crystal  symmetry  system  method  remark  result
zircon-type HfSiO₄  -  complex formed by a substitutional fluorine impurity at the oxygen site and a hafnium vacancy, in its lowest form at each charge  DD-r2SCAN  not checked against measurements  Ω_rel for q = -3 with E_F at the valence-band maximum 9.2 Å3; V_rel (q = -3, E_F = CBM) -2.4 Å3; slope of defect formation energy vs. (001) biaxial tensile strain, charge state -3, Fermi level at VBM -113 meV/%; minimum ∂E_form/∂ε over orientations, uniaxial tension along [100] with lateral relaxation, charge state -3, Fermi level at E_v -61 meV/%; maximum strain derivative of the defect formation energy over orientations, uniaxial tension along [100], charge state -3, Fermi level at the VBM -46 meV/%
Si-I  -  manganese in an interstitial position, in the lowest form on its migration path  r²SCAN  this method missed its lab check  Ω_rel for q = +1 with E_F at the valence-band maximum 5.7 Å3; V_rel (q = +1, E_F = CBM) 2.8 Å3
zincblende ZnS  -  sulfur vacancy, in its lowest form at each charge  HSE06  not checked against measurements  Ω_rel for q = +2 with E_F at the valence-band maximum 21.7 Å3; V_rel (q = +2, E_F = CBM) 42.0 Å3; slope of defect formation energy vs. (001) biaxial tensile strain, charge state +2, Fermi level at VBM -84 meV/%; formation energy change per unit tensile strain under [110] uniaxial stress, q = +2, E_F at the valence band maximum -43 meV/%
cubic TaC  Fm3̄m  tantalum vacancy hopping, self-diffusion  r²SCAN  -  ground-state relaxation volume -2.3 Å3; saddle-point relaxation volume 5.7 Å3